Formula	Space group	Method	Density of states within about 0.2 eV of the Fermi level [states/eV per atom]	Spin polarisation near the Fermi level [%]	Largest spin moment on one atom [μB]
PdCoFe4	#123	WC	0.786	-61.51	2.774